Simulation summary

When a neutral Y vacancy in Y3AgAl3Ge2 (P31m) (27-atom cell, from the pure elements) is calculated with r2SCAN meta-GGA, the formation enthalpy is 2.67 eV.
We ran HSE06 hybrid DFT on a neutral As-on-Ga antisite (site 2 of 6) in Ga6AlP4As3 (Imm2) (28-atom cell) and found that its computed widest band gap in the vicinity of the Fermi level is 0.439 eV and its computed HOMO-LUMO gap is 0.000 eV.
When RhZn$_2$Ga(0001) surface (P6$_3$/mmc, hexagonal) (15.8-Å-thick slab) is calculated with DFT-LDA (remark: doubtful: it includes the strain energy of another functional's geometry), the surface formation energy is 1.26 J/m2.
When Cd$_4$HgS$_2$Se$_3$ (R3m, rhombohedral) is calculated with r2SCAN meta-GGA, the cell parameter a is 4.275 Å, the unit-cell edge length c is 52.38 Å, the density is 5.715 g/cm^3, the ⟨d$_{NN}$⟩ is 2.596 Å and the shortest interatomic contact is 2.549 Å.
When the (110) surface of Ni3In4 (C2/m) (3.9 Å film) is calculated with HSE06 hybrid DFT (remark: doubtful), the density of states N(E) averaged over approximately E$_F$ ± 0.2 eV is 0.399 states/eV per atom.
When the (100) surface of Ge5Si (P21/m) (13.8 Å film, hydrogen-capped) is calculated with r2SCAN meta-GGA, the γ (relative to bulk and molecular H$_2$) is 0.467 J/m2.
When InGaPAs(1 0 0) surface (Pmm2, orthorhombic) (10.1-Å-thick slab) is calculated with PET-OMAD-S (machine-learned potential), the surface formation energy is 0.62 J/m2.
When neutral C$_\text{i}$ in ScHf$_3$Zn$_8$ (P3m1, trigonal) (36-site supercell, all Δμ = 0 relative to the elemental phases) is calculated with HSE06 hybrid DFT (remark: doubtful: it includes the strain energy of another functional's geometry), the formation enthalpy is 1.09 eV.
We ran DFT-LDA on SrCaI$_4$ (P2/m, monoclinic) and found that its computed widest band gap in the vicinity of the Fermi level is 3.243 eV and its computed HOMO-LUMO gap is 3.243 eV.
When titanium digermanide (TiGe$_2$) (P6$_2$22, hexagonal) is calculated with HISS, the density of states N(E) averaged over approximately E$_F$ ± 0.4 eV is 0.315 states/eV per atom.
We ran DFT (PBEsol) on SnGePb$_6$ (P-42m, tetragonal) and found that its density of states N(E) averaged over approximately E$_F$ ± 0.4 eV is 0.286 states/eV per atom.
When a (110) slab of W$_3$GeSi$_5$ (approximately 9 Å thick, with Pd on the outermost Ge sites) is calculated with HSE06 hybrid DFT, the density of states N(E) averaged over approximately E$_F$ ± 0.2 eV is 0.333 states/eV per atom.
When Ca substituting for Cd in CdIn2O4 (I41/amd) (1 in 4) is calculated with r2SCAN+D3(BJ)-ATM, the substitution energy is -3.97 eV.
We ran r2SCAN meta-GGA on CaSn$_4$Se$_5$ (Immm, orthorhombic) and found that its cell parameter a is 4.253 Å, its b lattice parameter is 6.015 Å and its unit-cell edge length c is 21.33 Å.
We ran r2SCAN-L on Au$_\text{V}$ in B2 VRu (Pm-3m, cubic) (1 of 16 replaced) and found that its density of states N(E) averaged over approximately E$_F$ ± 0.4 eV is 1.269 states/eV per atom.
When Ta$_2$NbWC$_2$(11-20) surface (P3m1, trigonal) (9.3-Å-thick slab) is calculated with vdW-DF3-opt2, the work function is 4.02 eV.